[harmonic transition-state theory on r2SCAN+rVV10//rev-vdW-DF2] dissociation of adsorbed HCOOH to adsorbed HCO and OH on the Mo(110) surface with N(CH₃)₂ preadsorbed at a coverage of 4.5 nm⁻², 1.12 nm² surface supercell (remark: the same calculation in rev-vdW-DF2 missed its lab check on clean surfaces' barriers; the layer rearranges into a higher form than its reference, and a lower one may exist; any barrier to entering the layer is left out): log10 of the reactive sticking coefficient at 300 °C, neglecting site blocking by the layer = 0.0